When the gas-phase reaction [La(OtBu)3]2 → 2 La(OtBu)3 is calculated with PBE0-D3(BJ) (remark: not checked against measurements), the ΔH_298K of dissociation is 229.8 kJ mol⁻¹ and the reaction entropy at 298 K and 1 bar is 198 J/(mol K).
We ran LAK on r²SCAN geometries on the 24 Zn atoms in amorphous InGaZnO4 cooled from the melt at 270 K/ps (sample 2, generated by quenching, no defect introduced) (remark: such values missed their lab check; a learned potential made the glass) and found that its mean absolute ⁶⁷Zn quadrupolar coupling constant C_Q over all sites is 26.5 MHz, its site-averaged magnitude of the ⁶⁷Zn NMR quadrupolar coupling C_Q (19 sites with 4 O in the first coordination shell) is 24.6 MHz and its site-averaged magnitude of the ⁶⁷Zn NMR quadrupolar coupling C_Q (3 sites with 5 O in the first coordination shell) is 22.3 MHz.
When the removal of one surface atom as HfF4(g) on surface obtained by adsorbing 10.0 HF per nm² on bare a-HfO2 (1.20 nm² slab cell) is calculated with HSE06//r²SCAN+rVV10 (remark: not checked against measurements; a rebuilt layer, which a real surface needn't reach; an upper bound; one patch of a glass that a learned potential made), the lowest removal energy found among the sites, with any ligands supplied by the surface is 2.24 eV.
When the gas-phase ion-pair formation e⁻ + AlMe3(AsH3) → AlMe2(AsH3)⁺ + CH3⁻ + e⁻ is calculated with PBE0-D3(BJ)//ωB97X-D3(BJ) (remark: not checked against measurements), the thermochemical reaction threshold ΔE(0 K) is 8.80 eV.
When gaseous Si2H5(NiPr2) (name: (diisopropylamino)disilane) is calculated with ωB97X-D3(BJ), the q_Hirshfeld(SiH3 group) is -0.06 e.
When Mo at the symmetric [1-210] tilt grain boundary with (10-12) boundary plane in hcp Ru (0.69 nm² per solute atom) is calculated with PBEsol (remark: only its sign in r2SCAN was checked against measurements), the Rice-Wang strengthening energy per solute atom (positive = strengthening, negative = embrittling), solute left at its as-cleaved site is 0.11 eV.
When polar orthorhombic (Pca21) ZrO2 with Lu on 12.5% of the cation sites and Ta on 12.5% of the cation sites (stress-free, one quasi-random Zr24Lu4Ta4O64 cell, single domain, axis 1 the long one and 3 along the polarization as counted from fluorite) is calculated with r2SCAN (remark: not checked against measurements), the piezoelectric tensor component d33 is -2.1 pm/V, the piezoelectric tensor component d31 is -5.8 pm/V, the piezoelectric tensor component d32 is -2.5 pm/V, the piezoelectric tensor component d15 is -4.6 pm/V, the piezoelectric tensor component d24 is 8.8 pm/V and the clamped-film piezoelectric coefficient d33,f along c is -4.32 pm/V.
We ran HSE06 on r²SCAN geometries on an O atom (of a hydroxyl; neighbours Zn at 2.03 Å (which has 4 O), Ga at 2.08 Å (5 O), In at 2.51 Å (5 O); H at 0.978 Å; 0.98 Å from the defect) at interstitial H (charge -1; as a hydroxyl; nearest metals Zn at 2.4 Å, Ga at 2.5 Å, Zn at 2.6 Å, In at 2.8 Å and In at 3.0 Å) in amorphous multicomponent oxide with In, Ga and Zn cations in a mole ratio of 5:1:6 (remark: such values missed their lab check; a learned potential made the glass; it may ionize in a larger cell; metals trap two of the electrons, and in HSE06 such forms are almost never as stable as charge +1) and found that its NQCC C_Q for ¹⁷O is -6.25 MHz and its EFG tensor asymmetry is 0.41.
We ran transition-state theory with Eckart tunneling on ωB97M-V//ωB97X-D3(BJ) on the gas-phase oxidative addition Rh(C2H4)2(acac) + SiH4 → RhH(C2H4)2(SiH3)(acac) (acac: acetylacetonate) (remark: this method missed its lab check on rates; may be far slower at low pressure) and found that its log10 of the per-collision reaction probability at 100 °C in the high-pressure limit is -8.3, its log10 of the per-collision reaction probability at 200 °C in the high-pressure limit is -7.5, its log10 of the per-collision reaction probability at 300 °C in the high-pressure limit is -6.9 and its log10 of the per-collision reaction probability at 400 °C in the high-pressure limit is -6.5.
When an isolated neutral Ar–In atom pair (vs. Ecm, classical scattering on the repulsive part of V(r), lowest state found) is calculated with scalar-relativistic CCSD(T) (remark: not checked against measurements), the momentum transfer cross-section σmt at a collision energy of 100 eV is 4.45 Å², the momentum transfer cross-section σmt at a collision energy of 300 eV is 2.59 Å², the momentum transfer cross-section σmt at a collision energy of 1000 eV is 1.36 Å² and the momentum transfer cross-section σmt at a collision energy of 3000 eV is 0.667 Å².
When the etch step (*Ge)2GeF2 + HF(g) → (*Ge)GeF3 + *GeH (HF breaking the Ge-Ge back bond; once the site has reacted with 1 F2) on Si0.5Ge0.5(100)-(2×1), with one F on each dimer atom (1.22 nm² cell) is calculated with ωB97M-V//r²SCAN+rVV10 with a CCSD(T) cluster correction (remark: not checked against measurements; one random arrangement of the alloy), the E_ads before reaction (negative = bound) is -0.50 eV and the reaction energy referenced to the separated reactants is 0.01 eV.
When LaAlO3 (perovskite) (epitaxial (111) film, -2% in-plane biaxial strain, C2/m symmetry, axes apc ≤ bpc ≤ cpc) is calculated with PBEsol on r²SCAN+rVV10 geometries (remark: not checked against measurements; its symmetry isn't settled), the mean La Born charge Z* parallel to a is 4.41 e, the average Born effective charge of La along the b axis is 4.49 e, the average c-axis Born charge of lanthanum is 4.49 e, the mean Al Born charge Z* parallel to a is 2.90 e, the average Born effective charge of Al along the b axis is 2.89 e and the average c-axis Born charge of aluminum is 2.89 e.
We ran RPBE on H adatom on clean Cu(100) (θ = 0.99 nm⁻²) and found that its min. d(H–Cu), adsorbate H to surface Cu is 1.91 Å.
We ran r2SCAN on an H that isn't a hydroxyl's at interstitial H (charge 0; with a neutral H atom or a hole on O) in amorphous In-Ga-Zn oxide (In:Ga:Zn = 1:3:2) (remark: a learned potential made the glass; such forms are almost never the stable ones; most sites ionize in HSE06) and found that its ¹H isotropic hyperfine coupling a_iso averaged over 9 sites is 896 MHz, its min a_iso(¹H) over 9 sites is 255 MHz, its highest isotropic hyperfine constant a_iso of ¹H across 9 sites is 1226 MHz and its SD (1σ) of ¹H a_iso over 9 sites is 289 MHz.
When a freestanding (101)-oriented Hf0.5Zr0.5O2 thin film 8 cation layers thick, cut from the ferroelectric orthorhombic Pca2_1 phase (polar c axis, layer-by-layer Hf/Zr ordering, coverage of 1 H2O on each face with 1 H⁺ relocated from the positive to the negative face, both per 37 Å²) is calculated with r²SCAN+rVV10 (remark: not checked against measurements), the effective coordination number (ECN) in cation layer 1, counting from the positively polarised face is 5.2, the effective coordination number (ECN) in cation layer 2, counting from the positively polarised face is 6.7, the effective coordination number (ECN) in cation layer 3, counting from the positively polarised face is 6.8, the effective coordination number (ECN) in cation layer 4, counting from the positively polarised face is 6.7, the effective coordination number (ECN) in cation layer 5, counting from the positively polarised face is 6.8 and the effective coordination number (ECN) in cation layer 6, counting from the positively polarised face is 6.8.
We ran ωB97M-V//PBE0-D3(BJ) on the gas-phase reaction SnCl2 + HF → SnFCl + HCl (remark: not checked against measurements; the saddle lies below the separated products; the reactants first form a complex; the barrier from the reactants' complex may be much higher) and found that its enthalpy of activation at 298 K (one step, relative to separated reactants) is -7.5 kJ mol⁻¹, its ΔG‡ (298 K, 1 bar), one step, relative to separated reactants is 32 kJ mol⁻¹, its ΔG‡ (500 K, 1 bar), one step, relative to separated reactants is 60 kJ mol⁻¹ and its ΔG‡ (700 K, 1 bar), one step, relative to separated reactants is 88 kJ mol⁻¹.
When one Ar atom in amorphous SiO2 (low density) (most favorable site in one cell, center to nearest glass atom 3.35 Å before insertion, shortest contact after insertion 3.36 Å for Ar–O) is calculated with rev-vdW-DF2 on r²SCAN+rVV10 geometries (remark: not checked against measurements; the glass is a bond-switching model), the binding energy of the dissolved species in the host (free gas as zero, negative if bound) is -0.21 eV.
When the (112) surface of Rh (space group Fm-3m) (unreconstructed, vicinal to (111)) is calculated with PBEsol (remark: not checked against measurements), the γ_surf is 2.83 J m⁻².
We ran detailed balance with unit sticking on RPBE//rev-vdW-DF2 on MoO2Cl on Mo(111) (remark: the same calculation in rev-vdW-DF2 missed its lab check on binding energies) and found that its log10(kd/s⁻¹) for desorption at 200 °C is -36.8, its log10(kd/s⁻¹) for desorption at 300 °C is -27.0 and its log10(kd/s⁻¹) for desorption at 400 °C is -20.2.
We ran harmonic transition-state theory on RPBE//rev-vdW-DF2 on the reaction CH3CCHC(CH3)O* → CH3CCHCCH3* + O* on Al-terminated RuAl(100) and found that its log₁₀ of the forward rate constant kf (s⁻¹) at 200 °C is 7.0, its log₁₀ of the forward rate constant kf (s⁻¹) at 300 °C is 8.1, its log₁₀ of the forward rate constant kf (s⁻¹) at 400 °C is 8.9 and its log10 of the backward rate constant in site⁻¹ s⁻¹ at 300 °C and unit coverages is 3.4.
When RhB (rhodium monoboride) (space group P63/mmc, no. 194) is calculated with RPBE + Boltzmann transport (remark: the same calculation in r2SCAN missed its lab check), the electron-phonon resistivity at 673 K along [100] is 24.8 μΩ-cm, the electron-phonon resistivity at 673 K along [001] is 16.2 μΩ-cm and the direction-averaged phonon-limited resistivity at 673 K is 21.1 μΩ-cm.
When an H atom (of a hydroxyl; nearest O at 0.970 and 2.08 Å; its O has Zn at 2.06 Å (which has 4 O), In at 2.30 Å (6 O), In at 2.37 Å (6 O)) at interstitial H (charge -1; as a hydroxyl; nearest metals Zn at 2.7 Å, In at 2.7 Å, In at 2.8 Å, Zn at 2.8 Å and In at 3.0 Å) in amorphous indium zinc oxide with an atomic In:Zn ratio of 1:1 is calculated with HSE06 on r²SCAN geometries (remark: such values missed their lab check, which had only other elements; a learned potential made the glass; it may ionize in a larger cell; metals trap two of the electrons, and in HSE06 such forms are almost never as stable as charge +1; includes a lasting rearrangement of the glass), the ²H C_Q is 0.285 MHz and the EFG tensor asymmetry is 0.02.
When Ge randomly substituted for Si in NiSi2 (nickel disilicide) (space group Fm-3m, no. 225) (c = 2.9/100 per lattice site, or 4% relative to Si sites only) is calculated with r²SCAN on PBEsol geometries, the approximate Ni share of the projected DOS at the Fermi level is 65 %, the approximate Si share of the projected DOS at the Fermi level is 32 % and the approximate Ge share of the projected DOS at the Fermi level is 3 %.
When interstitial W in alpha-Al2O3 (space group R-3c) (charge +1, spin 1/2, about Ci symmetry, nucleus: O with 4 Al at 1.87 to 2.14 Å and 1 W at 2.15 Å, 2.15 Å from the atom with the most spin, mean of 2 alike) is calculated with HSE06, the ¹⁷O principal hyperfine coupling constant (smallest in magnitude) is 2.87 MHz, the ¹⁷O HFC principal value Aii (second largest in magnitude) is 3.72 MHz, the largest-magnitude principal value of the ¹⁷O hyperfine tensor is -5.58 MHz and the core correction A1c to the ¹⁷O Fermi-contact hyperfine coupling is 1.43 MHz.